Calculated properties

* Ca14MgSr (space group P4/mmm): r²SCAN width of hyperbolic range 0.00 eV, mean interband ε2 from 800 to 2500 nm 19